With ωB97M(2) with measured sublimation enthalpies, we obtain for the reaction RuOF4(g) + 2 H2O(g) → Ru(s) + 3/2 O2(g) + 4 HF(g) (remark: the same calculation in ωB97M-V missed its lab check) a ΔH_298K for the reaction of 1.68 eV. Calculations on the reaction MoO2F2(g) + 3 SiH4(g) → Mo(s) + SiF2(g) + 2 SiH3OH(g) + 2 H2(g) with ωB97M-V with measured sublimation enthalpies (remark: this method missed its lab check) yield a ΔH_298K for the reaction of -3.78 eV.